Calculated properties

- β-Si₃N₄ in P6₃/m, C on the Si site neighboring Hf on the Si site (CSi–HfSi), charge -2, atom: C with 2 N at 1.31 to 1.38 Å and 1 Si at 2.03 Å, part of the defect: r²SCAN ground-state Bader charge of C 0.69 e
- a-InGaZnO₄ with OH coverage of 6.9 nm⁻², C atom (in C8H18N2W; bonded to 3 H and C; one of 6 alike) of the adsorbed product of the step O-H* + O-W(NtBu)2(NMe2)* → (O)2W(NtBu)2* + HNMe2 (earlier: W(NtBu)2(NMe2)2 binds at O-H and loses NMe2 as HNMe2), adsorbate coverage of 0.86 per nm²: r²SCAN on r²SCAN+rVV10 geometries (remark: one small patch, and a learned potential made the glass; the surface is metastable, as it has a lower form; the product may have lower forms) ground-state Bader charge of C -0.07 e, atoms-in-molecules (AIM) charge on C with the core vacancy present and its charge counted -1.09 e, Bader electrons gained by the adsorbate upon core-hole creation (overestimates the charge transfer) 0.18, range of initial-state C 1s core-level shifts among like atoms (max − min) 0.26 eV
- bare anatase-phase TiO₂ (101) substrate, C atom (bonded to 2 F and C; one of 2 alike) of intact adsorbed hexafluorobutadiene, adsorbate coverage of 0.86 per nm²: r²SCAN on r²SCAN+rVV10 geometries (remark: at best metastable, as a reacted form is lower) ground-state Bader charge of C 1.14 e, range of initial-state C 1s core-level shifts among like atoms (max − min) 0.05 eV
- (0001)-oriented α-Al₂O₃ with its surface hydroxylated to 15.3 bridging OH per nm², C atom (bonded to 3 H and C; one of 5 alike) of intact adsorbed Ta(OEt)5, adsorbate coverage of 0.73 per nm²: r²SCAN on r²SCAN+rVV10 geometries ground-state Bader charge of C 0.06 e, atoms-in-molecules (AIM) charge on C with the core vacancy present and its charge counted -1.08 e, Bader electrons gained by the adsorbate upon core-hole creation (overestimates the charge transfer) 0.08, range of initial-state C 1s core-level shifts among like atoms (max − min) 0.39 eV